First-principles data

Task: estimate the r²SCAN result for Ca2GeO4 in Fddd.
Answer: mean on-site force constant Φii of Ca 135 N/m, mean on-site force constant Φii of Ge 593 N/m and mean on-site force constant Φii of O 219 N/m

Task: estimate the r²SCAN result for Y2Al3Si2 in C2/m.
Answer: temperature coefficient of resistance (TCR) at 300 K 0.39 % per K, ρ(77 K) 1.6 uOhm cm, lowest 8 nm nanowire resistivity among the three axes at 300 K 39 uOhm cm, current-weighted MFP at 300 K 14 nm, Drude lifetime τD at T = 300 K 17 fs and electronic contribution to the thermal conductivity at 300 K (Wiedemann–Franz law) 48 W/m-K

Task: estimate the r²SCAN result for Rh3VS4 in P-43m.
Answer: phonon band center 238 cm⁻¹, Debye temperature from the mean phonon frequency 457 K, largest gap in the phonon spectrum 55 cm⁻¹, zero-point energy (ZPE) 44.3 meV per atom and specific heat cv at 298 K 0.358 J/(g K)

Task: estimate the HSE06+SOC result for n-type conduction in LiN3 (lithium azide) in C2/m, #12.
Answer: Seebeck coefficient at 900 K and a carrier concentration of 1e+18 cm⁻³ -786 μV K⁻¹, Seebeck coefficient at 900 K and a carrier concentration of 1e+19 cm⁻³ -588 μV K⁻¹, Seebeck coefficient at 900 K and a carrier concentration of 1e+20 cm⁻³ -392 μV K⁻¹ and Seebeck coefficient at 900 K and a carrier concentration of 1e+21 cm⁻³ -213 μV K⁻¹